First-principles data

rhombohedral Mg2RhAl3 in R-3m, P = 20 GPa; MVS; DOS near E_F (about ±0.2 eV): 0.267 states/eV per atom
TiCuPt3Al in Amm2, on the lattice of TiCuAg3Al; SOGGA; DOS near E_F (about ±0.2 eV): 0.600 states/eV per atom
trigonal Cs2TaCl6 in P-3m1; DFT (PBEsol); DOS near E_F (about ±0.2 eV): 1.100 states/eV per atom
Ni3Cu7 in C2/m, +1% biaxial strain in the (010) plane; r2SCAN meta-GGA; DOS near E_F (about ±0.2 eV): 0.566 states/eV per atom; E_strain: 1.102 meV per atom; average in-plane stress (tensile positive): 1.556 GPa
monoclinic In3B2Sb3P2 in C2/m; MGGAC (remark: doubtful); DOS near E_F (about ±0.2 eV): 0.425 states/eV per atom
cubic Fe6Ga2N in Fm-3m; revTPSS; DOS near E_F (about ±0.2 eV): 1.015 states/eV per atom; DOS spin polarization near E_F: -14.17 %; largest atomic spin magnetic moment: 1.989 μ_B
cubic MnAgCuAl in F-43m, (001) plane strained biaxially by +2%; vdW-DF-cx; DOS near E_F (about ±0.2 eV): 0.337 states/eV per atom; mean magnitude of the group velocity on the Fermi surface: 7.693 10⁵ m/s; DOS spin polarization near E_F: -7.42 %; largest atomic spin magnetic moment: 3.661 μ_B
tetragonal PtAlIn in P4/nmm, [100] axis strained uniaxially by +1.5%; r2SCAN meta-GGA; DOS near E_F (about ±0.2 eV): 0.372 states/eV per atom; E_strain: 1.575 meV per atom; uniaxial stress (+ tensile, − compressive): 1.621 GPa